At the DFT-PBEsol level, Cd2Zn2S3Se [P3m1] (+1.5% equibiaxial strain in (0001), other strain components zero) (remark: without LO-TO splitting) shows a highest phonon wavenumber at q = 0 (without LO–TO splitting) of 322 cm⁻¹.
At the PET-OMat-S (machine-learned potential) level, Sc2BiFeO6 [R3] shows a B_0 of 143 GPa.
At the DFT-PBEsol level, LaTaO4 [P2/c] shows a hole conductivity effective mass (directional harmonic mean) of 1.860 m0.
According to MACE-MPA-0+D3(BJ) (machine-learned potential), LuYO3 [P3m1] has an E_form of -3.81 eV atom⁻¹.
According to DFT-PBEsol, CoAgCu [P3m1] (+1.5% shear strain between [11-20] and [0001]) has a density of states N(E) averaged over approximately E_F ± 0.4 eV of 0.847 states/eV per atom, a largest local spin magnetic moment μ_spin of 1.640 Bohr magnetons, a strain energy E_s of 0.441 meV per atom and a shear component of the stress tensor of 0.721 GPa.
At the PET-OMat-S (machine-learned potential) level, ScBi2RuO6 [R3] shows a lowest zone-center optical phonon frequency (negative if imaginary) of 75.26 cm⁻¹.
According to MACE-MPA-0 (machine-learned potential), Co3Ni2Si10 [Immm] (-1% (001) biaxial strain) has a strain energy E_s of 2.698 meV per atom and a half-trace of the in-plane stress tensor (compression negative) of -3.366 GPa.
At the DFT-PBE level, TaMoN2 [C2/m] (under uniaxial strain of -2.4% in the [010] direction) shows an average volume per atom of 10.4 Å3/atom.